First-principles data

ZrPtS2Se2, sheet, +0.75% biaxial strain in its plane
functional: PET-OMat-S (machine-learned potential)
softest optical mode frequency at q = 0 (negative if unstable): 51.35 cm-1

Si<sub>3</sub>Ge<sub>5</sub> [P-43m]
functional: PBEsol
softest optical mode frequency at q = 0 (negative if unstable): 77.62 cm-1

HfGe2SiO8 [Pmmm]
functional: PBE
softest optical mode frequency at q = 0 (negative if unstable): 71.47 cm-1

InGaAlN<sub>3</sub> [Cm]
functional: MACE-MPA-0 (machine-learned potential)
softest optical mode frequency at q = 0 (negative if unstable): 128.6 cm-1

AgAlTe<sub>2</sub> (silver aluminium telluride) [P-3m1]
functional: PBE
softest optical mode frequency at q = 0 (negative if unstable): 43.63 cm-1

MgCuZn<sub>2</sub>O<sub>4</sub> [Pm]
functional: MACE-MPA-0 (machine-learned potential)
softest optical mode frequency at q = 0 (negative if unstable): 84.84 cm-1

Co2OS [P-6m2], at 10 GPa
functional: BLYP
softest optical mode frequency at q = 0 (negative if unstable): 145.3 cm-1

WMoSe<sub>4</sub> [P-6m2]
functional: rev-vdW-DF2
softest optical mode frequency at q = 0 (negative if unstable): 24.05 cm-1